Simulation summary

r2SCAN run on TiVGe in P4/nmm finished: density = 6.35 g cm⁻³, energy above the convex hull of competing phases = -48 meV/atom, cohesive energy E_c = 5.04 eV atom⁻¹, density of states at the Fermi level = 0.56 per eV per atom
r2SCAN run on LaO6TaTi in P312 finished: density = 6.32 g cm⁻³, energy above the convex hull of competing phases = 21 meV/atom, cohesive energy E_c = 7.19 eV atom⁻¹
r2SCAN run on BaCu2Se4Sn in Ama2, non-spin-polarized finished: density = 5.44 g cm⁻³, cohesive energy E_c = 3.78 eV atom⁻¹ [measured: BaCu2Se4Sn (orthorhombic, Ama2): density = 5.501 g/cm³ (X-ray density)]
r2SCAN+rVV10 run on BeF3Na in I-4 finished: density = 1.89 g cm⁻³, cohesive energy E_c = 4.83 eV atom⁻¹